trigonal Nb6C5P (space group No. 162) | MS2 (remark: doubtful: it includes the strain energy of another functional's geometry) | energy of formation -0.4 eV/atom
tetragonal SnMoS4 (space group No. 109) | mBEEF (remark: doubtful: it includes the strain energy of another functional's geometry) | energy of formation -0.3 eV/atom
trigonal VMoSiC3 (space group No. 156) | GGA-PBEsol | energy of formation 0.2 eV/atom
Sc8TeS3 (space group I4mm) | GGA-PBEsol | energy of formation -1.1 eV/atom
Ag5Li4 (space group I4/mmm) | GGA-PBEsol | energy of formation 0.0 eV/atom
tetragonal GaBSi4P2 (space group No. 82) | r2SCAN meta-GGA | energy of formation -0.1 eV/atom
tetragonal ScTaBi (space group No. 139) | r2SCAN meta-GGA | energy of formation -0.3 eV/atom
orthorhombic ZrAu2 (space group No. 65) | HSE06 hybrid DFT (remark: doubtful: it includes the strain energy of another functional's geometry) | energy of formation -0.5 eV/atom
cubic MgZrPdZn (space group No. 216) | r2SCAN meta-GGA | energy of formation -0.5 eV/atom
hexagonal Y2HfCu6 (space group No. 191) | r2SCAN+D3(BJ)-ATM+SOC | energy of formation -0.2 eV/atom
Y3ZrAs4 (space group Cmmm) | rev-vdW-DF2 | energy of formation -1.5 eV/atom
monoclinic BaPbHgO2I2 (space group No. 8) | HSE06 hybrid DFT | energy of formation -1.4 eV/atom
tetragonal BaCdBiH (space group No. 129) | HSE06 hybrid DFT (remark: doubtful: it includes the strain energy of another functional's geometry) | energy of formation -0.6 eV/atom
monoclinic BaMgAg2Al (space group No. 5) | PET-OMAD-S (machine-learned potential) | energy of formation -0.2 eV/atom
monoclinic Pd4PtTe (space group No. 12) | AM05 (remark: doubtful: it includes the strain energy of another functional's geometry) | energy of formation -0.2 eV/atom
Hf4TlGaN2 (space group P-6m2) | PET-OMat-S (machine-learned potential) | energy of formation -1.0 eV/atom
orthorhombic Ti6Co5Pd (space group No. 71) | r2SCAN meta-GGA | energy of formation -0.4 eV/atom
trigonal Ge3SSe5 (space group No. 157) | DFT-LDA | energy of formation -0.2 eV/atom
cubic YRu (space group No. 221) | WC | energy of formation -0.3 eV/atom
MgAl2S4 (space group R-3m) | PET-OMat-S+D3(BJ) (machine-learned potential) | energy of formation -1.3 eV/atom
tetragonal Ag2CuIn2 (space group No. 107) | r2SCAN meta-GGA | energy of formation 0.1 eV/atom
tetragonal Sn2CdBi2 (space group No. 139) | HSE06 hybrid DFT | energy of formation 0.2 eV/atom
AlBN2 (space group R3m) | RPA@r2SCAN | energy of formation -1.0 eV/atom
rhombohedral Sc3Fe2Co6Ni (space group No. 166) | PET-OMat-S (machine-learned potential) | energy of formation -0.3 eV/atom
hexagonal Co4RuNi (space group No. 187) | GGA-PBEsol | energy of formation 0.1 eV/atom
trigonal SnPt2S4Se2 (space group No. 156) | MS-PBEl (remark: doubtful: it includes the strain energy of another functional's geometry) | energy of formation -0.3 eV/atom
tetragonal CuScTe2 (space group No. 122) | r2SCAN meta-GGA | energy of formation -0.8 eV/atom
orthorhombic ZrNb6C2N5 (space group No. 44) | DFT-LDA (remark: doubtful: it includes the strain energy of another functional's geometry) | energy of formation -1.4 eV/atom
rhombohedral BaGa2In2O7 (space group No. 155) | SevenNet-l3i5 (machine-learned potential) | energy of formation -1.7 eV/atom
monoclinic SnTiPt2Se8 (space group No. 10) | HSE06 hybrid DFT (remark: doubtful: it includes the strain energy of another functional's geometry) | energy of formation -0.6 eV/atom
orthorhombic Cu2HgGeS2Te2 (space group No. 42) | PET-OMAD-S (machine-learned potential) | energy of formation -0.2 eV/atom
rhombohedral YSc7N8 (space group No. 166) | SevenNet-0 (machine-learned potential) | energy of formation -1.9 eV/atom